{"compound": "rhodium copper selenide (RhCuSe4)", "space_group": "P2/m, No. 10", "system": "Mn(Cu) defect, 1/4 substitution", "method": "PBEsol+DMFT", "largest persistent d-electron local moment in the paramagnet [μB]": 3.471, "maximum short-time (τ = 0) d-shell moment [μB]": 3.656}
{"compound": "In-Sn compound In3Sn5", "space_group": "Pmmm, No. 47", "method": "DFT-PBEsol", "density of electronic states g(E) within roughly 0.4 eV on either side of the Fermi level [states/eV per atom]": 0.518}
{"compound": "stannite-type Cu2HgSnTe4", "system": "Br(Te) defect, 1/16 substitution", "method": "DFT (r2SCAN)", "calculated energy gap between occupied and unoccupied states [eV]": 0.000}
{"compound": "Mn-Ga-Al compound Mn3Ga2Al2", "space_group": "C2/m, No. 12", "system": "(100) surface, 4.0-Å-thick slab", "method": "HISS", "remark": "doubtful: it includes the strain energy of another functional's geometry", "surface energy [J m-2]": 1.17}
{"compound": "La-Ag-Al compound La8Ag2Al", "space_group": "C2/m, No. 12", "system": "(110) surface, 4.9-Å-thick slab", "method": "DFT (r2SCAN)", "density of electronic states g(E) within roughly 0.2 eV on either side of the Fermi level [states/eV per atom]": 1.625}
{"compound": "U-Pd-Sn compound UPdSn", "space_group": "P63/mmc, No. 194", "system": "(10-10) surface, 8.5-Å-thick slab", "method": "PBEsol+D3(BJ)", "density of electronic states g(E) within roughly 0.2 eV on either side of the Fermi level [states/eV per atom]": 1.640, "spin polarisation in the vicinity of the Fermi level [%]": 63.00, "largest local spin magnetic moment μ_spin [μB]": 2.168}
{"compound": "Sr-Nb-Ir compound SrNbIr", "space_group": "P4/nmm, No. 129", "system": "(100) surface, 6.8-Å-thick slab", "method": "hybrid DFT (HSE06)", "density of electronic states g(E) within roughly 0.2 eV on either side of the Fermi level [states/eV per atom]": 0.898}
{"compound": "Ni-Al-Zn-Ga compound Ni3AlZn2Ga", "space_group": "C2/m, No. 12", "method": "vdW-DF3-opt1", "calculated E_gap [eV]": 0.00}